DFT results

Crystal; System; Theory; Remark; Result
an O vacancy with added H near the interface of amorphous HfO2 on amorphous In2O3; 1.3 Å into the amorphous In2O3 from interface 1; r²SCAN; "one site in one model; the passivant doesn't stay bonded at the defect; its depth differs with its charge; this method missed its lab check"; "O-H bond length (charge state +3) 0.993 Å; harmonic O-H stretch wavenumber (charge state +3) 3134 cm-1; anharmonic O-H stretch wavenumber (charge state +3) 2738 cm-1; harmonic O-D stretch wavenumber (charge state +3) 2281 cm-1; anharmonic O-D stretch wavenumber (charge state +3) 2078 cm-1"
low-density amorphous InGaZnO₄ (5.53 g/cm³); "O atom (bonded to 3 Ga; 2.97 Å from the defect) at an O vacancy holding one H (charge -1; as H on metal; the missing O was bonded to 1 In, 1 Ga and 1 Zn; nearest metals Zn at 1.8 Å, In at 2.4 Å, Ga at 2.8 Å, In at 2.9 Å and Zn at 3.0 Å)"; LAK on r2SCAN geometries; "such values missed their lab check; a learned potential made the glass; metals trap two of the electrons, and in HSE06 such forms are almost never as stable as charge +1; includes a lasting rearrangement of the glass"; quadrupole coupling C_Q of ¹⁷O -4.22 MHz
elementary step BHN(C(CH₃)(NCH₃))(CH₃)* → BN(C(CH₃)(NCH₃))(CH₃)* + H* on the (0001) surface of ruthenium; -; harmonic transition-state theory on RPBE//rev-vdW-DF2; -; "log10 of the forward rate constant in s⁻¹ (200 °C) 11.6; log10 of the forward rate constant in s⁻¹ (300 °C) 12.0; log10 of the forward rate constant in s⁻¹ (400 °C) 12.2; log10 of the backward rate constant in s⁻¹ (300 °C, per site at unit coverages) 6.0"
the reaction Ru(acac)3(g) + SiH3CH3(g) → RuSi(s) + 2 CH2CCCCH2(g) + 6 CO(g) + 19/2 H2(g); acac: acetylacetonate; RPBE//rev-vdW-DF2; this method missed its lab check, putting depositions too far uphill; "electronic reaction energy 13.63 eV; reaction free energy with each gas at 1 bar (200 °C) 0.70 eV; reaction free energy with each gas at 1 bar (300 °C) -1.50 eV; reaction free energy with each gas at 1 bar (400 °C) -3.71 eV"
a-HfO₂ (6.7 OH/nm²); "reaction PH2(tBu) → C4H10P* + H* (by P-H scission, with the H going to the surface's O; PH2(tBu) = (tert-butyl)phosphine), 1.19 nm² of surface per supercell"; optB88-vdW//r2SCAN+rVV10; "not checked against measurements; one patch of a glass that a learned potential made; other bonds change too"; reaction energy (from the separated reactants to the adsorbed products, with the surface annealed) -0.17 eV
phosphorus replacing molybdenum at a (112)[1-10] symmetrical tilt boundary in C11b MoSi₂; 2.44 solute atoms/nm²; r²SCAN; -; "shortest P-Si distance 2.42 Å; shortest P-Mo distance 2.48 Å; expansion normal to the boundary, relative to the clean one 0.16 Å"
Si(100)-2×1 with the dangling bond of every dimer atom saturated by one F; "etch step F2(g) → F (on a further Si) + F (on the site's neighbour Si and the site's own Sn), with the surface's Si-Sn (the named bond) parted (the first reaction of F2 near the Sn-Si back bond of (*Si)2SnF2; once the site has reacted with 1 F2; Sn in place of the reacting Si atom), simulation box with 1.18 nm² in-plane area"; r2SCAN+rVV10; the saddle may be that of another motion; "change in the cell's outward dipole (at the transition state, from the surface before the step) 0.04 e Å; Hirshfeld charge of the reacting Si atom (at the transition state) -0.03 e"
hydroxylated monoclinic ZrO2(-111), with 4.5 bridging OH per nm²; dicarbonyl(cyclopentadienyl)(ethyl)ruthenium adsorbed, 1.33 nm² cell; r2SCAN+rVV10; -; "shortest distance from the molecule's O to the surface's Zr 2.63 Å; shortest distance from the molecule's O to the surface's H 1.93 Å; net Bader charge of the adsorbed molecule -0.01 e"
wet-etch step in which NH₂O⁻(aq) cleaves the Si-Si bond of SiH₃-SiH₃ (cluster model of Si); 3 further explicit waters, etchant at 1 mol/L; ωB97M-V/SMD//B3LYP-D4; this method missed its lab check; "Gibbs energy of the reactant complex relative to the separated reactants (25 °C) 19.5 kJ/mol; Gibbs energy of the product complex relative to the separated reactants (25 °C) -82.6 kJ/mol"
the reaction SiClOCH3* → CH3O* + SiCl* on Si-terminated TaSi2(10-12); -; optB88-vdW//rev-vdW-DF2; the same calculation in rev-vdW-DF2 missed its lab check; activation barrier from the adsorbed reactant 0.05 eV
amorphous SiO2 with 4.1 OH per nm²; "reaction O-[C3H9Si]* + ZnEt2 → O-ZnEt* + [C3H9Si]Et (ZnEt2 = diethylzinc) at a full inhibitor layer of (dimethylamino)trimethylsilane (bound by SiMe3(NMe2) + H* → SiC3H9* + C2H7N; 2.8 per nm²), less one molecule per cell,, 1.45 nm² cell, gas at 10 Pa"; transition-state theory on ωB97M-V//r2SCAN+rVV10; "not checked against measurements; one patch of a glass that a learned potential made; the slab has a lower form; with estimated vibrations"; "log10 of the net rate per site in s⁻¹, ignoring competing reactions (150 °C) -17.8; log10 of the net rate per site in s⁻¹, ignoring competing reactions (250 °C) -14.5; log10 of the net rate per site in s⁻¹, ignoring competing reactions (350 °C) -12.3"
the second transition state in the aqueous cleavage of the Si-N bond of Si(OSiH3)(NH2)2-NHSiH3 (a cluster model of silicon oxynitride) by H3PO4; "3 further explicit waters, etchant at 1 mol/L, associative path; at this point: H transfer"; ωB97M-V/SMD//B3LYP-D4; -; "Si-N Wiberg bond order (bond to the leaving group) 0.78; intrinsic atomic orbital charge on the central Si 1.77 e; intrinsic atomic orbital charge on the leaving N -1.16 e"
a-Si₃N₄ surface bearing 4.3 NH₂ groups and 4.3 NH groups per nm²; "reaction N-H* + Ru(EtCp)(dmpd) → N-Ru(dmpd)* + EtCpH (Ru(EtCp)(dmpd) = (2,4-dimethylpentadienyl)(ethylcyclopentadienyl)ruthenium) at a full inhibitor layer of acetic acid (bound by AcOH + NH2* → C2H3O2* + NH3; 4.3 per nm²), less one molecule per cell,, at a gas pressure of 10 Pa, in a 1.16 nm² simulation cell"; transition-state theory on rev-vdW-DF2//r2SCAN+rVV10; "not checked against measurements; a spectator ligand has slipped on or left its metal; its edge-sharing tetrahedra may be unusually reactive; one patch of a glass that a learned potential made; the slab has a lower form; with estimated vibrations"; "log10 of the net rate per site in s⁻¹, ignoring competing reactions (150 °C) -28.0; log10 of the net rate per site in s⁻¹, ignoring competing reactions (250 °C) -23.1; log10 of the net rate per site in s⁻¹, ignoring competing reactions (350 °C) -19.8"
bilayer H-MoTe₂ with 3R-type AbA BcB stacking; P = 1 GPa along the layer normal, ABC notation starting at the bottom, uppercase for anion sites; rev-vdW-DF2; not checked against measurements; theoretical band gap 0.89 eV
thermal ALD cycle Ni(CO)₄ → purge → Si₂H₆ → purge for NiSi₂ on the Si-terminated (111) surface of NiSi₂; doses: 10 Pa for 2 s then 100 Pa for 10 s, with 5 s purges; a mean-field microkinetic model on r2SCAN+rVV10//rev-vdW-DF2 (worse than guessing on published processes); "this model missed its lab check; growth from the precursor alone may be false; the model has no sink for the precursor's carbon, so any that stays limits growth; self-limited growth, with solid SiO2 favoured"; "net Ni growth per cycle (200 °C) 0.21 atoms/nm²; net Si growth per cycle (200 °C) 0.43 atoms/nm²"
MoF₅* on Mo(110); -; rev-vdW-DF2; "this method missed its lab check on binding energies; some starts fell apart, so it may be short-lived"; "harmonic free energy of adsorption at 10 Pa (200 °C) -2.54 eV; harmonic free energy of adsorption at 10 Pa (300 °C) -2.25 eV; harmonic free energy of adsorption at 10 Pa (400 °C) -1.96 eV"